First-principles data

compound  symmetry  case  theory  result
B2Cu2O5  P-1, No. 2  -  r2SCAN+U  density 4.32 g/cm³; energy above competing phases 85 meV/atom
P4Sn3Zn3  P-1, No. 2  -  r2SCAN+rVV10  volume 23.4 Å³/atom
VSi17N24  Pm  u: 3.5, double counting: following, bands: pbesol, kelvin: 600  PBEsol+DMFT at 600 K with U = 3.5 eV, paramagnetic  paramagnet's gap by DMFT 0.0 eV; mass enhancement by DMFT 2.22; electronic heat capacity coefficient γ by DMFT, per formula unit 27.3 mJ/(mol K²); paramagnet's largest lasting local moment along one axis by DMFT 0.85 μB; largest instantaneous local moment along one axis by DMFT 1.71 μB
Bi2Fe2O5  Cc, No. 9  -  r2SCAN+U+rVV10  largest atomic moment 3.40 μB; magnetisation 0.00 T; lead of parallel spins over the best other order -43 meV per magnetic atom